DFT results

HISS run on V_O defect in amorphous In-Ga-Zn oxide, In/Ga/Zn = 1/2/1, 171-atom cell, configuration 6, Fermi energy at the conduction band edge, ½O2 reference (remark: a learned potential made the glass; not checked against measurements) finished: formation energy at the most stable site (charge +2) = 3.32 eV
HISS run on an O vacancy in amorphous Ga2O3, 180-atom sample no. 6, Fermi level at the conduction band minimum, against ½O2 (remark: a learned potential made the glass; not checked against measurements; corrected for the glass's own relaxation) finished: formation energy at the most stable site (charge +2) = 4.02 eV